r²SCAN+rVV10 run on monoclinic MoVPtSe6 [Cm, no. 8], ultrathin sheet, layer count 1 finished: cleavage energy = 0.47 J/m²
rev-vdW-DF2 run on rhombohedral ZnSnO3 (zinc metastannate) [R3m, no. 160], ultrathin sheet, layer count 1 finished: cleavage energy = 0.43 J/m²
r²SCAN+D3(BJ) run on monoclinic GaCl (gallium monochloride) [C2/m, no. 12], ultrathin sheet, 2L finished: cleavage energy = 0.19 J/m²
SevenNet-l3i5+D3(BJ) (machine-learned potential) run on Sb2S3 [P21/m], sheet, 1 layer finished: cleavage energy = 0.48 J/m²